MnZnCl2Br2 (space group C2/m, monoclinic), at the lattice parameters of MnNiCl2Br2 by rVV10 => largest spin moment on one atom 4.309 μB
Sr2BiTaO6 (space group P4/mmm, tetragonal) by BLYP => lowest optical phonon at the zone centre (negative if imaginary) -235.6 cm⁻¹
WPd (space group P4/mmm, tetragonal) by MS2 (remark: doubtful: it includes the strain energy of another functional's geometry) => formation energy 0.11 eV/atom
NaAlSi (space group P4/nmm, tetragonal), -1% (110) biaxial strain by PET-OMat-S (machine-learned potential) => energy relative to the unstrained cell 0.929 meV/atom, mean in-plane stress, positive in tension -0.722 GPa